DFT results

| crystal | symmetry | system | theory | remark | result |
|---|---|---|---|---|---|
| KZn4(BO3)3 | P2/c | - | DFT (r2SCAN) | - | vibrational free energy (50 K) 87 meV/atom; vibrational free energy (100 K) 85 meV/atom; vibrational free energy (200 K) 74 meV/atom; vibrational free energy (298 K) 56 meV/atom; vibrational free energy (600 K) -30 meV/atom; vibrational free energy (1000 K) -196 meV/atom |
| BaAu2GeSe4 | I222 | - | r2SCAN+rVV10 | - | isochoric specific heat at 298 K 0.208 J/(g K) |
| BaPr2PdO5 | P4/mbm, No. 127 | T = 600 K | DFT (r2SCAN) | - | lattice thermal conductivity (a) 1.6 W/(m K); lattice thermal conductivity (b) 1.6 W/(m K); lattice thermal conductivity (c) 1.5 W/(m K) |
| holmium bismuthide | Fm-3m, No. 225 | positive charge carriers (holes) | r2SCAN with spin–orbit coupling | The undoped crystal's own electrons and holes change the coefficient by 10 μV/K or more up to 10²¹ per cm³ at 300 K, up to 10²¹ at 600 K and up to 10²¹ at 900 K, and the second set's often at heavier doping and lower temperature too. Those values, of which some even have their sign reversed, hang on the overlap, and on giving electrons and holes the same relaxation time. r2SCAN can close a real gap. In the DFT code and without spin-orbit coupling, HSE06 gives these bands no gap | Seebeck coefficient at 300 K (doping 1e+18 per cm³) -6 μV/K; Seebeck coefficient at 300 K (doping 1e+19 per cm³) -6 μV/K; Seebeck coefficient at 300 K (doping 1e+20 per cm³) -6 μV/K; Seebeck coefficient at 300 K (doping 1e+21 per cm³) -1 μV/K |
| Mo3S4 | R-3, No. 148 | inner-shell 3d5/2 electrons of Mo atoms | hybrid DFT (HSE06) | - | binding energy from the Fermi level 226.63 eV |
| cubic K2LiAlF6 | Fm-3m, No. 225 | mobile electrons | r2SCAN with spin–orbit coupling | - | Seebeck coefficient at 900 K (doping 1e+18 per cm³) -563 μV/K; Seebeck coefficient at 900 K (doping 1e+19 per cm³) -366 μV/K; Seebeck coefficient at 900 K (doping 1e+20 per cm³) -179 μV/K |
| Ba3Bi(BO3)3 | R-3, No. 148 | T = 300 K | DFT (r2SCAN) | - | cubic forces at classical thermal displacements percent of harmonic 14; four phonon percent of heat carrying phonons scattering 19; tunnelling percent of conductivity 45 |
| Ag3BiSe4 | I-42m, No. 121 | - | DFT (r2SCAN) | - | plasma energy (a) 2.2 eV; plasma energy (c) 1.8 eV |
| CaAl2S4 | Cccm | - | DFT (r2SCAN) | - | static dielectric constant 10 |
| CaMg2MnSe4 | I4/mmm, No. 139 | T = 300 K | DFT (r2SCAN) | - | lattice thermal conductivity (a) 2.7 W/(m K); lattice thermal conductivity (b) 2.7 W/(m K); lattice thermal conductivity (c) 2.5 W/(m K) |
| Ge2As2Te5 | P-3m1, No. 164 | - | r2SCAN+rVV10 and r2SCAN | - | mean electronic permittivity 68.16 |
| SrSn4Te5 | Immm | electrons | HSE06 with spin–orbit coupling | - | highest power factor over relaxation time (with a coefficient of at least 100 microvolt per K, 300 K) 11 ×10¹⁰ W/(m K² s); highest power factor over relaxation time (with a coefficient of at least 100 microvolt per K, 600 K) 41 ×10¹⁰ W/(m K² s) |